First-principles data

rhombohedral Cu1 Pt2 Sc4 Zn1(11-20) (R-3m, rhombohedral), 6.9 Å thick layer
functional: r²SCAN
electron work function: 3.7 eV

triclinic I4 Mo1 O1 Tl1 (P1, triclinic), neutral I antisite on the Tl site, periodic cell with 28 atoms
functional: r2SCAN+rVV10
remark: not the ground state
net magnetic moment of the simulation cell (spin only): 2 μ_B

monoclinic Ni5 Ta2 (C2/c, monoclinic), neutral Ni-site vacancy (11-fold site), supercell of 28 atoms, under nickel-rich conditions
functional: r2SCAN+rVV10
E_form: 1.8 eV

tetragonal Ag1 Cu2 Sb1 Se4 (I-42m, tetragonal), neutral Ag antisite on the Se site, periodic cell with 32 atoms
functional: r²SCAN
density of states within about 0.4 eV of the Fermi energy: 0.257 states/eV per atom